DFT results

According to r²SCAN, tetragonal K<sub>2</sub>MgCdAs<sub>2</sub> (space group P-4m2, tetragonal) has a length of lattice vector a of 4.543 angstrom, a c of 7.875 angstrom, a calculated density of 3.726 g/cm3 and a mean nearest-neighbour (NN) spacing of 2.986 angstrom.
According to SOGGA, cubic NaCdAs (space group F-43m, cubic) (remark: without LO-TO splitting) has a top zone-centre optical mode of 209 1/cm.